1. Zr8Pt in I4/mmm, on the lattice of Ta8Pt: DFT (r2SCAN) nearest-neighbor distance averaged over all atoms 2.817 Å, first-shell ⟨d⟩ at the Zr site 2.970 Å
2. tetragonal ordered Cs0.5K0.5CuC2 in P4/mmm, tetragonal, constrained to the KRbCu2C4 lattice: DFT (r2SCAN) nearest-neighbor distance averaged over all atoms 1.874 Å, average nearest-neighbor distance at the 8-coordinate Cs site 3.169 Å
3. vanadium sulfide (VS2), free-standing 2D crystal: DFT (PBEsol) nearest-neighbor distance averaged over all atoms 2.331 Å, thickness excluding van der Waals radii 2.947 Å, a 3.129 Å, average nearest-neighbor distance at the 6-coordinate V site 2.331 Å
4. cubic manganese silicide (Mn3Si) in Pm-3n, cubic, constrained to the Mo3Si lattice: DFT (r2SCAN) nearest-neighbor distance averaged over all atoms 2.515 Å, average nearest-neighbor distance at the 14-coordinate Mn site 2.839 Å
5. tetragonal iridium oxide (IrO2) in P42/mnm, tetragonal, strained +2.25% in shear between [110] and [001]: DFT (r2SCAN) nearest-neighbor distance averaged over all atoms 1.958 Å, minimum first-shell distance around O 1.958 Å, maximum first-shell O–neighbour separation r_max 2.001 Å
6. orthorhombic Pt-Ag-Cu-Al compound PtAgCuAl in Pmmm, orthorhombic, strained +0.75% in shear between [010] and [100]: DFT (r2SCAN) nearest-neighbor distance averaged over all atoms 2.630 Å, minimum first-shell distance around Al 2.630 Å, maximum first-shell Al–neighbour separation r_max 2.836 Å
7. orthorhombic sodium sulfide (NaS) in Cmce, orthorhombic, strained +0.75% in shear between [100] and [010]: hybrid DFT (HSE06) nearest-neighbor distance averaged over all atoms 2.449 Å, minimum first-shell distance around S 2.115 Å, maximum first-shell S–neighbour separation r_max 2.115 Å
8. tetragonal Fe-Pt compound Fe4Pt in I4/m, tetragonal, ++− spin pattern: DFT (PBEsol) nearest-neighbor distance averaged over all atoms 2.476 Å
9. andalusite (Al2SiO5), strained +3.6% in shear between [100] and [001]: DFT (r2SCAN) nearest-neighbor distance averaged over all atoms 1.698 Å, minimum first-shell distance around Si 1.620 Å, maximum first-shell Si–neighbour separation r_max 1.644 Å
10. orthorhombic hafnium cobalt germanide (HfCoGe) in Pnma, orthorhombic, +2.4% biaxial strain in (001), no Poisson relaxation: DFT (r2SCAN) nearest-neighbor distance averaged over all atoms 2.518 Å, minimum first-shell distance around Co 2.415 Å, maximum first-shell Co–neighbour separation r_max 2.495 Å
11. orthorhombic sodium platinum oxide (Na2Pt3O4) in Immm, orthorhombic, constrained to the Na2Pd3O4 lattice: DFT (r2SCAN) nearest-neighbor distance averaged over all atoms 2.111 Å, average nearest-neighbor distance at the 4-coordinate Pt site 2.044 Å
12. monoclinic SbGa3Se4Te2 in Cm, monoclinic, uniaxial ε_[100] = +1.6%, ε_⊥ = 0: DFT (r2SCAN) nearest-neighbor distance averaged over all atoms 2.466 Å, minimum first-shell distance around Ga 2.381 Å, maximum first-shell Ga–neighbour separation r_max 2.679 Å
13. hexagonal niobium telluride (NbTe2) in P63/mmc, hexagonal, +2% biaxial strain in (0001), no Poisson relaxation: r2SCAN+D3(BJ) nearest-neighbor distance averaged over all atoms 2.811 Å, minimum first-shell distance around Te 2.809 Å, maximum first-shell Te–neighbour separation r_max 2.814 Å
14. LiAl2IO6 in R3, on the lattice of LiNi2IO6: hybrid DFT (HSE06) nearest-neighbor distance averaged over all atoms 1.886 Å, average nearest-neighbor distance at the 6-coordinate Al site 1.960 Å
15. orthorhombic iron gold silicide (Fe2Au5Si) in Pbam, orthorhombic, constrained to the Fe2Rh5Si lattice: DFT (r2SCAN) nearest-neighbor distance averaged over all atoms 2.477 Å, first-shell ⟨d⟩ at the Au site 2.700 Å
16. TiSnTe4 in Cmc21, on the lattice of HfSnTe4: r2SCAN+rVV10 nearest-neighbor distance averaged over all atoms 2.816 Å, average nearest-neighbor distance at the 8-coordinate Ti site 2.945 Å
17. Ti2FePd9 in P4/mmm, +1.5% shear strain between [001] and [100]: DFT (PBEsol) nearest-neighbor distance averaged over all atoms 2.695 Å, minimum first-shell distance around Pd 2.676 Å, maximum first-shell Pd–neighbour separation r_max 2.781 Å
18. NaCl-type BaS, +2.4% biaxial strain in (111), no Poisson relaxation: DFT (PBEsol) nearest-neighbor distance averaged over all atoms 3.222 Å, minimum first-shell distance around S 3.222 Å, maximum first-shell S–neighbour separation r_max 3.222 Å
19. orthorhombic Mn-Fe-Ni compound MnFe3Ni8 in Fmmm, orthorhombic, strained +1.5% in shear between [001] and [010]: DFT (PBEsol) nearest-neighbor distance averaged over all atoms 2.443 Å, minimum first-shell distance around Mn 2.472 Å, maximum first-shell Mn–neighbour separation r_max 2.563 Å
20. trigonal MoNi2S2Se4 in P3m1, trigonal, constrained to the V2MoS2Se4 lattice: r2SCAN+rVV10 nearest-neighbor distance averaged over all atoms 2.394 Å, average nearest-neighbor distance at the 6-coordinate Ni site 2.380 Å
21. tetragonal Mg-Zr-Mn compound Mg2Zr2Mn in I4/mmm, tetragonal, uniaxial ε_[110] = -3%, ε_⊥ = 0: DFT (r2SCAN) nearest-neighbor distance averaged over all atoms 2.822 Å, minimum first-shell distance around Zr 2.655 Å, maximum first-shell Zr–neighbour separation r_max 2.709 Å
22. trigonal Mn-Co-Al compound MnCo3Al2 in P-3m1, trigonal, uniaxial ε_[0001] = +3%, ε_⊥ = 0: DFT (PBEsol) nearest-neighbor distance averaged over all atoms 2.444 Å, minimum first-shell distance around Co 2.440 Å, maximum first-shell Co–neighbour separation r_max 2.559 Å
23. triclinic ordered SbTeSe0.75S0.25 in P1, triclinic, uniaxial ε_[010] = -3%, ε_⊥ = 0: DFT (PBEsol) nearest-neighbor distance averaged over all atoms 2.670 Å, minimum first-shell distance around Se 2.607 Å, maximum first-shell Se–neighbour separation r_max 2.896 Å
24. orthorhombic cesium lead telluride (Cs2PbTe2) in Ibam, orthorhombic, +2.4% biaxial strain in (001), no Poisson relaxation: hybrid DFT (HSE06) nearest-neighbor distance averaged over all atoms 3.498 Å, minimum first-shell distance around Te 3.171 Å, maximum first-shell Te–neighbour separation r_max 3.171 Å
25. orthorhombic CIF3 in Cmc21, orthorhombic, +1.5% biaxial strain in (010), no Poisson relaxation: HSE06+D3 nearest-neighbor distance averaged over all atoms 1.495 Å, minimum first-shell distance around C 1.334 Å, maximum first-shell C–neighbour separation r_max 1.335 Å
26. orthorhombic AgH2OCl in Pmma, orthorhombic, +2% biaxial strain in (001), no Poisson relaxation: DFT (r2SCAN) nearest-neighbor distance averaged over all atoms 1.545 Å, minimum first-shell distance around Cl 2.284 Å, maximum first-shell Cl–neighbour separation r_max 2.284 Å
27. Cu2Cr3SbSe8 in R-3m, spins up-up-down: DFT (PBEsol) nearest-neighbor distance averaged over all atoms 2.429 Å
28. cubic cadmium tin oxide (Cd3SnO) in Pm-3m, cubic: DFT (PBEsol) (remark: doubtful) nearest-neighbor distance averaged over all atoms 2.509 Å
29. Mo3NP in Cmcm, on the lattice of Cr3NP: DFT (PBEsol) nearest-neighbor distance averaged over all atoms 2.019 Å, average nearest-neighbor distance at the 2-coordinate Mo site 1.974 Å
30. monoclinic ordered Hf0.5Ti0.5MoN in Pm, monoclinic, strained +4.5% in shear between [001] and [010]: DFT (r2SCAN) nearest-neighbor distance averaged over all atoms 2.089 Å, minimum first-shell distance around N 2.071 Å, maximum first-shell N–neighbour separation r_max 2.212 Å
31. SbSeO in I4/mmm, on the lattice of BiSeO: DFT (r2SCAN) nearest-neighbor distance averaged over all atoms 2.340 Å, average nearest-neighbor distance at the 4-coordinate Sb site 2.329 Å
32. trigonal strontium cadmium arsenide (SrCd2As2) in P-3m1, trigonal, uniaxial ε_[0001] = +1.6%, ε_⊥ = 0: DFT (r2SCAN) nearest-neighbor distance averaged over all atoms 2.829 Å, minimum first-shell distance around Sr 3.217 Å, maximum first-shell Sr–neighbour separation r_max 3.217 Å